RPBE//rev-vdW-DF2 predicts that AlFI₃* → AlFI₂* + I* on the Al-terminated D0₂₃ ZrAl₃(110) surface (remark: this method puts whole depositions too far uphill) has a Δ_rE for separately adsorbed species of -1.05 eV.

rev-vdW-DF2 gives the cleavage of adsorbed C₂H₂ into 2 surface-bound CH fragments on the Si-terminated (210) facet of HfSi (unit cell with b < c < a) (remark: not checked against measurements) a Δ_rE for separately adsorbed species of 0.03 eV.

RPBE//rev-vdW-DF2 predicts that N₂H₄* → 2 NH₂* on Rh(111) with 1.9 EtCp/nm² preadsorbed (in-plane cell area 1.57 nm²) (remark: not checked against measurements) has a Δ_rE for separately adsorbed species of -0.67 eV.

optB88-vdW//rev-vdW-DF2 gives decomposition of adsorbed Ru(C₂H₅)Cl(CO)₃ to adsorbed RuCl(CO)₃ and adsorbed C₂H₅ on Al/Ru-terminated RuAl(110) (remark: this method puts whole depositions too far uphill; a ligand is bound by another atom than usual) a Δ_rE for separately adsorbed species of -0.06 eV.